First-principles data

The V(Ga)-B(Ga) associate in GaN (charge -1, spin 1, about C1 symmetry, nucleus: Ga with 4 N at 1.93 to 1.99 Å, 1.99 Å from the atom with the most spin) was studied in PBEsol on HSE06 geometries, where its CQ(⁶⁹Ga) equals 15.7 MHz and its net unpaired spin inside the atomic Voronoi polyhedron equals -0.004 electrons.